Calculations on a (100)-oriented film of AgPd8 (t_film ≈ 8 Å, surface ∥ parent {110}_cubic, outermost Pd → Au) with r2SCAN yield a density of electronic states g(E) within roughly 0.2 eV on either side of the Fermi level of 0.921 states/eV per atom. With WC, we obtain for the (10-10) surface of Sr2Mg6Zn3 (P-62m) (7.4 Å film) a density of electronic states g(E) within roughly 0.2 eV on either side of the Fermi level of 0.748 states/eV per atom. With HSE06, we obtain for TaZrSi (#139) a density of electronic states g(E) within roughly 0.2 eV on either side of the Fermi level of 0.370 states/eV per atom. With r2SCAN, we obtain for the (11-20) surface of Ti4SbN2S (P-6m2) (4.8 Å film) a density of electronic states g(E) within roughly 0.2 eV on either side of the Fermi level of 0.571 states/eV per atom. With HISS, we obtain for the (11-20) surface of ZrCuGa (P-6m2) (6.2 Å film) a density of electronic states g(E) within roughly 0.2 eV on either side of the Fermi level of 0.496 states/eV per atom. With HSE06, we obtain for the V2Ti2HfN5(001) surface (#139) (thickness t = 10.6 Å) a density of electronic states g(E) within roughly 0.2 eV on either side of the Fermi level of 0.489 states/eV per atom. Calculations on a (010)-oriented film of Zn2AuPd6 (thickness ≈ 11 Å, indexed as {001} in the underlying tetragonal cell) with HISS (remark: doubtful) yield a density of electronic states g(E) within roughly 0.2 eV on either side of the Fermi level of 0.304 states/eV per atom. Calculations on the MoPAs(110) surface (#12) (thickness t = 11.8 Å) with HSE12 yield a density of electronic states g(E) within roughly 0.2 eV on either side of the Fermi level of 0.274 states/eV per atom. With PBEsol, we obtain for the SnRu5Ti4(110) surface (#123) (thickness t = 8.7 Å) a density of electronic states g(E) within roughly 0.2 eV on either side of the Fermi level of 0.652 states/eV per atom. With PBEsol, we obtain for the CuRhIrBa(11-20) surface (#160) (thickness t = 8.7 Å) a density of electronic states g(E) within roughly 0.2 eV on either side of the Fermi level of 1.058 states/eV per atom and a largest on-site spin moment of 0.000 μ_B. With LDA, we obtain for Cu2VS4 (P-42m) a density of electronic states g(E) within roughly 0.2 eV on either side of the Fermi level of 0.720 states/eV per atom, a polycrystalline shear modulus in the Voigt-Reuss-Hill approximation of 10.60 GPa, an aggregate Young's modulus Y (VRH) of 28.82 GPa, an elastic stiffness constant C11 of 115.8 GPa, an elastic stiffness constant C12 of 18.60 GPa and an elastic stiffness constant C13 of 15.82 GPa. With r2SCAN, we obtain for CuAg2 (#69) a density of electronic states g(E) within roughly 0.2 eV on either side of the Fermi level of 0.262 states/eV per atom. With LDA, we obtain for InPd2Zr (#123) a density of electronic states g(E) within roughly 0.2 eV on either side of the Fermi level of 0.621 states/eV per atom and an average electron speed at the Fermi level of 3.654 10⁵ m/s. With HSE06, we obtain for the W4Nb(110) surface (#12) (thickness t = 12.7 Å) a density of electronic states g(E) within roughly 0.2 eV on either side of the Fermi level of 0.469 states/eV per atom. Calculations on the In2Au6Pd(010) surface (#12) (thickness t = 4.1 Å) with r2SCAN (remark: doubtful: the cells may differ in a second way, such as a distortion that only some of them made, so their differences needn't come from the stated change) yield a density of electronic states g(E) within roughly 0.2 eV on either side of the Fermi level of 0.243 states/eV per atom. Calculations on the CuGd(110) surface (#221) (thickness t = 14.6 Å) with WC yield a density of electronic states g(E) within roughly 0.2 eV on either side of the Fermi level of 1.073 states/eV per atom, a spin polarization ratio near the Fermi energy of -12.02 % and a largest on-site spin moment of 7.004 μ_B. With r2SCAN, we obtain for the CoFeVTi(110) surface (#216) (thickness t = 4.1 Å) (remark: doubtful) a density of electronic states g(E) within roughly 0.2 eV on either side of the Fermi level of 0.711 states/eV per atom, a spin polarization ratio near the Fermi energy of -8.38 % and a largest on-site spin moment of 2.164 μ_B. With PBEsol, we obtain for GaCu2Y2 (#15) a density of electronic states g(E) within roughly 0.2 eV on either side of the Fermi level of 0.763 states/eV per atom. With PBEsol, we obtain for the IrZr2(101) surface (#140) (thickness t = 8.5 Å) a density of electronic states g(E) within roughly 0.2 eV on either side of the Fermi level of 1.098 states/eV per atom. Calculations on the Ga2ZnSr(001) surface (#63) (thickness t = 10.1 Å) with HSE06 yield a density of electronic states g(E) within roughly 0.2 eV on either side of the Fermi level of 0.541 states/eV per atom. With HSE06, we obtain for the Sn2In4Au3(100) surface (#119) (thickness t = 4.6 Å) a density of electronic states g(E) within roughly 0.2 eV on either side of the Fermi level of 0.448 states/eV per atom. Calculations on the Mo2TaSi6(110) surface (#12) (thickness t = 8.5 Å) with HSE06 yield a density of electronic states g(E) within roughly 0.2 eV on either side of the Fermi level of 0.275 states/eV per atom. Calculations on a (010)-oriented film of TiInAgS3 (roughly 8 angstroms thick, using the ordered phase's crystallographic axes, outermost indium atoms replaced by mercury) with vdW-DF3-opt1 yield a density of electronic states g(E) within roughly 0.2 eV on either side of the Fermi level of 0.350 states/eV per atom. Calculations on a (100)-oriented film of Ag3Pd (film thickness ca. 12 Å, {0001} surface in the underlying hexagonal setting) with MS1 yield a density of electronic states g(E) within roughly 0.2 eV on either side of the Fermi level of 0.267 states/eV per atom.